PET-OMat-S (machine-learned potential) run on ordered Mg0.2Zn0.8S in R3m finished: formation energy = -0.9 eV/atom
DFT (r2SCAN) run on ZrTaSnSe4S2, isolated sheet (remark: doubtful: it includes the strain energy of another functional's geometry) finished: formation energy = -1.0 eV/atom
PET-OMat-S (machine-learned potential) run on TiSi in Cmmm finished: formation energy = -0.5 eV/atom; vs experiment: TiSi (Pnma): formation enthalpy = -159 kJ/mol
PBE+D3(BJ) run on WTe2 in Pmn21 finished: formation energy = -0.1 eV/atom; vs experiment: formation enthalpy = -38 kJ/mol (single crystal, 298.15 K, fluorine combustion calorimetry)
MACE-MPA-0 (machine-learned potential) run on Zn5CdS2Se4 in R3 finished: formation energy = -0.7 eV/atom
DFT (PBE) run on CaMgRh4O8 in F-43m finished: formation energy = -1.3 eV/atom
DFT (PBE) run on ordered Sn0.75Ge0.25S0.5Se1.5, isolated sheet (remark: doubtful: it includes the strain energy of another functional's geometry) finished: formation energy = -0.3 eV/atom
DFT (PBE) run on NiAuSn6Bi2 in C2 finished: formation energy = 0.0 eV/atom
DFT (r2SCAN) run on marcasite-type RuAs2 in Pnnm (remark: doubtful: it includes the strain energy of another functional's geometry) finished: formation energy = -0.5 eV/atom
PET-OMat-S (machine-learned potential) run on Ge2Sc2Se5 in P-3m1 (remark: doubtful: it includes the strain energy of another functional's geometry) finished: formation energy = -1.0 eV/atom
DFT (PBE) run on TaW2 in Fmmm (remark: doubtful: it includes the strain energy of another functional's geometry) finished: formation energy = -0.1 eV/atom
PET-OMat-S (machine-learned potential) run on Hf3C2N in Immm finished: formation energy = -1.3 eV/atom